DFT results

Formula, Symmetry, Theory, Result
Y₂ScZn₂, "P4/mbm, tetragonal", DFT (r2SCAN), mean Bader charge (Y) 1.46 e; mean Bader charge (Sc) 0.90 e; mean Bader charge (Zn) -1.91 e
Zr₅Ru₆In, "Immm, orthorhombic", DFT (r2SCAN), mean Bader charge (Zr) 1.58 e; mean Bader charge (Ru) -1.37 e; mean Bader charge (In) 0.28 e
MgZr(SO₄)₃, "R3c, rhombohedral", DFT (r2SCAN), mean Bader charge (Mg) 1.81 e; mean Bader charge (Zr) 2.82 e; mean Bader charge (S) 4.16 e; mean Bader charge (O) -1.43 e
Cm2Sn2O7, Fd-3m, DFT (r2SCAN), mean Bader charge (Cm) 2.16 e; mean Bader charge (Sn) 2.57 e; mean Bader charge (O) -1.35 e
Rh₆IrGa, "P4/mmm, tetragonal", DFT (r2SCAN), mean Bader charge (Rh) -0.09 e; mean Bader charge (Ir) -0.11 e; mean Bader charge (Ga) 0.65 e
Cs₄La₆OsBr₁₃, "P1̄, triclinic", r2SCAN+rVV10, mean Bader charge (Cs) 0.86 e; mean Bader charge (La) 1.57 e; mean Bader charge (Os) -2.66 e; mean Bader charge (Br) -0.79 e
Fe5Pd6Au, Immm, DFT (r2SCAN), mean Bader charge (Fe) 0.65 e; mean Bader charge (Pd) -0.46 e; mean Bader charge (Au) -0.48 e
Cs₃Rb₃Te₂Se₄, "P6̄2m, hexagonal", r2SCAN+rVV10, mean Bader charge (Cs) 0.77 e; mean Bader charge (Rb) 0.79 e; mean Bader charge (Te) -0.77 e; mean Bader charge (Se) -0.79 e
Sr₃H₅Br, "Cmcm, orthorhombic", DFT (r2SCAN), mean Bader charge (Sr) 1.51 e; mean Bader charge (H) -0.74 e; mean Bader charge (Br) -0.83 e
AgHgF₃, "R3c, rhombohedral", DFT (r2SCAN), mean Bader charge (Ag) 0.81 e; mean Bader charge (Hg) 1.28 e; mean Bader charge (F) -0.70 e
delta′-dititanium nitride, "I4₁/amd, tetragonal", DFT (r2SCAN), mean Bader charge (Ti) 1.03 e; mean Bader charge (N) -2.07 e
C9H3Co2FO6, C2/c, r2SCAN+rVV10, mean Bader charge (Co) 1.48 e; mean Bader charge (H) 0.10 e; mean Bader charge (C) 0.57 e; mean Bader charge (O) -1.26 e; mean Bader charge (F) -0.79 e